First-principles data

| compound | space group | case | functional | remark | result |
|---|---|---|---|---|---|
| Cd2 Hg2 S1 Te3 | #156 | - | LDA | - | stiffness matrix element C44 11.66 GPa; Poisson's ratio (Voigt–Reuss–Hill average) 0.369; longitudinal wave velocity of the polycrystalline aggregate 3.103 km s⁻¹; v_t (polycrystal) 1.413 km s⁻¹; Debye characteristic temperature from elastic data 150.4 K |
| Mg1 P1 Sb1 Si1 | #24 | - | HSE06 | - | enthalpy of formation -0.3 eV per atom |
| Sr2CaPbTe4 (strontium calcium lead telluride) | #10 | +1% uniaxial deformation along [001] | MACE-MPA-0 (machine-learned potential) | without LO-TO splitting | ω_max(Γ) 162 cm-1 |
| LuSc2InN (lutetium scandium indium nitride) | #123 | - | AM05 | - | D(E) averaged from about 0.2 eV below to about 0.2 eV above E_F 0.440 states/eV per atom |